Calculated properties

compound	symmetry	system	functional	V/N [Å³/atom]
SrCaN4	C2	-	MACE-MPA-0 (machine-learned potential)	15
Zn2CdCaS4	Amm2	+0.75% axial strain in the [100] direction	DFT-r2SCAN	24